Simulation summary

formula & system & method & remark & quadrupolar coupling C_Q(²H) [MHz] & electric field gradient asymmetry parameter \\
\hline
a-InGaZnO₄ model prepared by cooling at 3 K/ps & H atom (of a hydroxyl; nearest O at 0.969 and 2.08 Å; its O has Ga at 1.97 Å (which has 4 O), In at 2.19 Å (6 O)) at interstitial H (charge -1; as a hydroxyl; nearest metals Ga at 2.4 Å, Ga at 2.5 Å, Zn at 2.5 Å, Ga at 2.8 Å and In at 2.8 Å) & HSE06 on r²SCAN geometries & such values missed their lab check, which had only other elements; a learned potential made the glass; the structure isn't a minimum in HSE06; metals trap two of the electrons, and in HSE06 such forms are almost never as stable as charge +1; includes a lasting rearrangement of the glass & 0.284 & 0.04 \\